DFT results

crystal & space group & case & functional & remark & result \\
\hline
MoP & P-6m2 & rhodium replacing phosphorus, element-rich limits at μi = μi(pure element) or where a vacancy formation energy reaches zero, other compounds neglected & PBEsol on r2SCAN geometries & not checked against measurements & solution energy of Rh under Mo-rich conditions, relative to bulk Rh 2.19 eV; solution energy of Rh under P-rich conditions, relative to bulk Rh 3.71 eV \\
single Ge interstitial in silicon-rich amorphous SiN:H with 13% H content & - & charge +2, Fermi level at the gap centre, ⟨lowest-energy site⟩ averaged over the simulation cells & r2SCAN meta-GGA & not checked against measurements; the glass is a bond-switching model & incorporation energy with respect to bulk Ge 3.51 eV; solution energy (atomic Ge reference) -0.36 eV \\
low-k organosilicate glass (SiCOH) with a 1:1 CH3:Si ratio (Si22C22O33H66 supercell) & - & one Kr atom, most stable location in one simulation box, center-to-nearest-atom distance in undisturbed glass: 2.14 Å, shortest contact: Kr···H 2.91 Å & r2SCAN+rVV10 & not checked against measurements; the glass is a bond-switching model & E(host + dissolved gas) − E(host) − E(free gas) -0.20 eV; E_sol(with ZPE) − E_sol(without ZPE) 0.01 eV \\
RuSi & Pm-3m & yttrium replacing ruthenium, element-rich limits at μi = μi(pure element) or where a vacancy formation energy reaches zero, other compounds neglected & RPBE on r2SCAN geometries & not checked against measurements; may not be converged with the cell's size & solution energy of Y under Ru-rich conditions, relative to bulk Y 2.66 eV; solution energy of Y under Si-rich conditions, relative to bulk Y 2.19 eV \\
Ti2CN & I41/amd & one F atom captured by the N monovacancy, F coordination: 6 Ti, incl. E_f(V_N) vs. elemental N, F source: F2 gas & r2SCAN meta-GGA & not checked against measurements & dissolution energy neglecting zero-point vibrations -1.08 eV; ZPE-corrected solution energy -1.06 eV \\
Mo3Si & Pm-3n & potassium replacing silicon, element-rich limits at μi = μi(pure element) or where a vacancy formation energy reaches zero, other compounds neglected & r2SCAN meta-GGA & not checked against measurements & solution energy of K under Mo-rich conditions, relative to bulk K 7.85 eV; solution energy of K under Si-rich conditions, relative to bulk K 9.17 eV \\
V2N & P-31m & manganese replacing vanadium & optB86b-vdW on r2SCAN geometries & not checked against measurements & dissolution energy of Mn with elemental bulk Mn and V as reference states 1.22 eV \\
glassy Hf2Si2O5N2 & - & one N2 molecule, most stable location in one simulation box, center-to-nearest-atom distance in undisturbed glass: 2.39 Å, shortest contact: N···Hf 2.45 Å & PBE0-D3(BJ) on r2SCAN+rVV10 geometries & not checked against measurements; a learned potential made the glass & E(host + dissolved gas) − E(host) − E(free gas) 0.14 eV \\
Au & Fm-3m & bound vacancy–carbon pair, C coordinated by 5 Au, vacancy formation energy included, C from CH4 releasing H2 & RPBE on rescaled r2SCAN geometries & not checked against measurements & dissolution energy neglecting zero-point vibrations 5.62 eV; solution energy E_sol with r²SCAN ZPE 5.06 eV \\
Hf atom inserted into amorphous Si3N4 & - & charge state 0, averaged over the lowest-energy site in each cell & HSE06 on r2SCAN geometries & not checked against measurements; a learned potential made the glass; the guest binds to a flaw of the glass in some cells & solution energy (atomic Hf reference) -6.77 eV \\
TiSi2 & Cmcm & lithium replacing titanium, element-rich limits at μi = μi(pure element) or where a vacancy formation energy reaches zero, other compounds neglected & RPBE on r2SCAN geometries & not checked against measurements & solution energy of Li under Ti-rich conditions, relative to bulk Li 1.83 eV; solution energy of Li under Si-rich conditions, relative to bulk Li 0.45 eV \\
W2C & P-31m & Li on W's site, rich limits set by the pure elements or spontaneous vacancies, ignoring other compounds & PBEsol on r2SCAN geometries & not checked against measurements & solution energy of Li under W-rich conditions, relative to bulk Li 0.08 eV; solution energy of Li under C-rich conditions, relative to bulk Li -0.03 eV \\